rutile TiO₂ codoped with 1 Al_Ti and 1 F_O per 8 f.u., lowest-energy configuration found, (110) film under -2% biaxial strain, space group Cm, ideal rutile axes with a ≤ b by r2SCAN+rVV10 (remark: not checked against measurements; undoped rutile TiO2 comes out much too soft; includes local shifts around the defects) → avg. Ti polar shift ∥ a 0.029 Å, site-averaged Ti polar displacement δb 0.029 Å, mean polar displacement Δ_Ti along c 0.053 Å
pristine W(110) compared to a-HfO₂ with a surface OH density of 6.7 per nm², initial uptake of tetrakis(dimethylamido)hafnium after the inhibitor trimethylamine (100 Pa; a layer with a one-molecule gap in each cell wherever it stays), precursor pressure of 10 Pa by transition-state theory on optB88-vdW//r2SCAN+rVV10 (no better than guessing on published processes) (remark: r2SCAN+rVV10 missed its lab check on sticking probabilities; first steps on ideal surfaces, not a film's selectivity; one patch of a glass that a learned potential made; this approach missed its lab check on selectivity) → log10[uptake rate on W(110) / uptake rate on HfO₂] at 150 °C -12.1, log10[uptake rate on W(110) / uptake rate on HfO₂] at 250 °C -11.8, log10[uptake rate on W(110) / uptake rate on HfO₂] at 350 °C -11.6
nickel monoaluminide (space group No. 221), Zr_Al by optB86b-vdW on r2SCAN geometries (remark: not checked against measurements) → dissolution energy of Zr with elemental bulk Zr and Al as reference states 0.99 eV
B3-type AlN with cation-site occupancies of 4.17% Zn and 2.08% Ta, no applied stress, one SQS realization with cell contents Al₄₅Zn₂TaN₄₈ by r2SCAN+rVV10 (remark: not checked against measurements) → lattice constant a 4.385 Å
a Ge dangling bond (backed by two Si and one Ge) near the interface of SiO2 on relaxed Si0.25Ge0.75(001), 1.4 Å into the Si0.25Ge0.75 from interface 1, total charge +1, reaction: Ge-H + H on an anion → bare Ge + H2 by HISS (remark: one path at one site in one model; the same calculation in HSE06 missed its lab check) → energy of the transition state measured from the separated neutral dangling bond, H₂ gas molecule and hole at the top of the Si₀.₂₅Ge₀.₇₅ valence band 0.48 eV, EFS relative to isolated DB⁰ + H₂(g) + h⁺ at the Si₀.₂₅Ge₀.₇₅ VBM 0.03 eV
gaseous Mo(O)H, name: hydridooxomolybdenum by PBE0-D3(BJ)//ωB97X-D3(BJ) (remark: the doublet is spin-contaminated, so the true gap may differ much) → ΔEel(quartet → doublet) 0.46 eV
BN (space group F-43m), vacancy of B, charge -2, spin 1/2, about C3v symmetry by PBEsol on HSE06 geometries (remark: not a gapped ground state in this method) → spin population summed over all B atoms 0.02 electrons, spin population summed over all N atoms 0.98 electrons
decomposition of adsorbed Al(iPr-amd)(CH₃)₂ to adsorbed Al(CH₃)₂ and adsorbed N,N'-diisopropylacetamidinate on the CoAl(110) surface terminated by both aluminum and cobalt, iPr-amd: N,N'-diisopropylacetamidinate by r2SCAN+rVV10//rev-vdW-DF2 (remark: the same calculation in rev-vdW-DF2 missed its lab check; the slab's lower magnetic state isn't used) → intrinsic activation energy of the surface step, from the adsorbed reactant 0.10 eV, energy of the activated complex relative to the reactant in the gas phase -1.50 eV